crystal; symmetry; functional; remark; energy of mixing ΔE_mix (reference states: Sr2ZnWO6 and Ca2ZnWO6, both in space group P21/c) [meV/atom]
monoclinic CaO6SrWZn; Pc; RPBE; doubtful: it includes the strain energy of another functional's geometry; 8.415